CH3CH2C(C)O + O → CH3CHC(C)O + OH reaction with all species adsorbed on Mo(321) by rev-vdW-DF2 (remark: not checked against measurements) => reaction energy (each species adsorbed separately) 0.54 eV
Si0.5Ge0.5(100), with OH on each dimer's Si and H on its Ge, on alternate sides of the row, reaction Ge-H* + aniline → Ge-NHPh* + H2, 1.22 nm² periodic slab model by rev-vdW-DF2//r²SCAN+rVV10 (remark: not checked against measurements; one random arrangement of the alloy) => reaction energy (from the separated reactants to the adsorbed products) -0.35 eV, reaction energy (from the separated reactants to the separated products) -0.26 eV, desorption energy of the gaseous product 0.09 eV
elementary step CH3N(CH2)CH2CH2N(CH3)CH3* + * → CH3N(CH3)CH2CH2NCH3* + CH2* on Si-terminated CoSi2(111) by rev-vdW-DF2 (remark: not checked against measurements) => reaction energy (each species adsorbed separately) -0.54 eV
reaction cyclo[C(CH2CH3)CH2CH2CHCH]* → EtCpH* + H* on Ni/Si-terminated NiSi(010) (axes b < a < c), EtCpH: 1-ethylcyclopentadiene by r²SCAN+rVV10//rev-vdW-DF2 (remark: not checked against measurements) => reaction energy (each species adsorbed separately) -0.58 eV
amorphous SiO2 with 4.1 OH per nm², carrying the product of O-H* + MoCp2H2 → O-MoH(C5H5)2* + H2, reaction MoH(C5H5)2* + H2 → MoH2(C5H5)* + CpH, 1.45 nm² periodic slab model by rev-vdW-DF2//r²SCAN+rVV10 (remark: not checked against measurements; one patch of a glass that a learned potential made; the precursor's own reaction is doubtful; the slab has a lower form) => reaction energy (from the separated reactants to the separated products) 2.04 eV
C2H5* dissociation to CH3* + CH2* on Si-terminated TiSi2 (C54) (111) by RPBE//rev-vdW-DF2 (remark: not checked against measurements) => reaction energy (each species adsorbed separately) 0.46 eV
bond cleavage in CH3OH* yielding CH2OH* and H* on the (0001) facet of Ru after preadsorption of 1.3 C5H4Et per nm², periodic surface cell of 1.59 square nanometres by r²SCAN+rVV10//rev-vdW-DF2 (remark: not checked against measurements) => reaction energy (each species adsorbed separately) -0.39 eV
clean tungsten (110) surface, reaction SiH3(NiPr2) → SiH2(NiPr2)* + H* (SiH3(NiPr2) = (diisopropylamino)silane) at a full inhibitor layer of butanethiol (bound by BuSH → C4H9* + S* + ½ H2; 2.7 per nm²), less one molecule per cell,, 1.48 nm² periodic slab model by optB88-vdW//r²SCAN+rVV10 (remark: not checked against measurements) => reaction energy (from the separated reactants to the adsorbed products) -2.78 eV